Calculated properties

We ran r²SCAN on Sc3Ni4Al2 (C2/m) and found that its interband part of Im ε(ω) at a photon energy of 3 eV is 12 and its interband part of Im ε(ω) at a photon energy of 5 eV is 6.7.
When BaCoF5 (P2_12_12_1, orthorhombic) is calculated with r2SCAN+U, the mean atomic volume is 14.1 Å^3/atom.
We ran r²SCAN on O3RbV (Pbcm, orthorhombic) and found that its energy spacing of the two uppermost valence bands is 0.00 eV.
When MnRuRh4 (P4/mmm) is calculated with r²SCAN, the DOS at EF is 1.03 per eV per atom.
When cubic B7ClO13Zn3 boracite is calculated with r²SCAN, the mean Bader charge on zinc atoms is 1.42 e, the mean Bader charge on boron atoms is 2.43 e, the mean Bader charge on oxygen atoms is -1.58 e and the mean Bader charge on chlorine atoms is -0.75 e.
We ran r2SCAN + spin-orbit coupling on Ca4O20Si4Sn3Ti (P-1, triclinic) and found that its valence-band spin splitting is 0.00 meV, its valence-band spin-splitting strength αv is 0.00 eV Å, its CB spin splitting is 0.00 meV and its spin-splitting strength α in the conduction band is 0.00 eV Å.
We ran r2SCAN + spin-orbit coupling on Cl5Cs2ISn2 (Amm2, orthorhombic) and found that its valence-band spin splitting is 22 meV, its valence-band spin-splitting strength αv is 0.99 eV Å, its CB spin splitting is 85 meV and its spin-splitting strength α in the conduction band is 1.7 eV Å.
When LuPo2Rb (R-3m, rhombohedral) is calculated with r2SCAN+rVV10, the mean atomic volume is 38.0 Å^3/atom.